First-principles data

compound; system; theory; remark; result
amorphous Si3N4 with 4.3 NH2 and 4.3 NH per nm²; "reaction C11H19O2* + H2 → Hthd + H* at a full inhibitor layer of 2,2,6,6-tetramethyl-3,5-heptanedione (enol) (bound by Hthd + NH2* → C11H19O2* + NH3; 1.7 per nm²), 1.16 nm² cell"; r2SCAN+rVV10; "its edge-sharing tetrahedra may be unusually reactive; one patch of a glass that a learned potential made; the slab has a lower form"; final-state (FS) bond length of the new H–Si bond 1.48 Å
a-InGaZnO (In:Ga:Zn = 1:2:1); "O atom (bonded to 2 In, 1 Ga and 1 Zn; 3.56 Å from the defect) at interstitial H (charge -1; as H on metal; nearest metals Zn at 1.5 Å, Ga at 2.1 Å, In at 3.3 Å, Zn at 3.4 Å and Ga at 3.5 Å)"; HSE06 on r2SCAN geometries; "such values missed their lab check; a learned potential made the glass; usually not the lowest form at this charge; includes a lasting rearrangement of the glass; the sign means little, as η is near 1"; ¹⁷O quadrupolar coupling constant C_Q 3.23 MHz
a Ga dangling bond (backed by two As and one O) near the interface of Al2O3 on Ga-terminated GaAs(001); 0.5 Å into the GaAs from interface 2, the lower cation-terminated (001) face of GaAs against Al2O3, total charge 0, reaction: Ga-H → bare Ga + H in a nearby bond; RPBE + transition-state theory with a kT/h prefactor; "one path at one site in one model; not checked against measurements"; "log10(kf/s⁻¹) with zero-point energy correction at 125 °C -14.1; log10(kf/s⁻¹) with zero-point energy correction at 400 °C -2.9; log10 of the backward rate constant in s⁻¹, including ZPE correction, at 125 °C 11.0; log10 of the backward rate constant in s⁻¹, including ZPE correction, at 400 °C 12.0"
2H-AlN; Ge on the Al site (Ge_Al), total magnetic moment 0 μB for q = +1 and 1 μB for q = 0; HSE06; "one charge is never the lowest (negative U); from an extrapolated curve; such barriers missed their lab check, and real ones can be far lower"; "electron capture barrier Eb (classical, CCD, initial charge state q = +1) 0.17 eV; Marcus barrier for electron capture in charge state +1 0.19 eV"